r2SCAN predicts that Fe3Pt13 intermetallic (space group Amm2) has a volume of 14.9 Å³/atom.
r2SCAN+rVV10, against HSE06's band edges predicts that a H interstitial defect in HgZn2Te3 (mercury zinc telluride) (space group Imm2) has a defect's donor level, below the conduction-band bottom of 0.46 eV, a defect's acceptor level, above the valence-band top of 0.92 eV, a defect's deepest level, from the nearer band edge of 0.46 eV and a formation energy of interstitial H⁺ at the valence-band top of 1.16 eV.
r2SCANh gives Bi4GaGe4O14(AsO4) (space group P1) a volume of 14.9 Å³/atom.
r2SCAN+rVV10 gives a (10-14)-oriented rhombohedral BiAlO3 surface (space group R3c) a surface energy of 1.51 J/m2.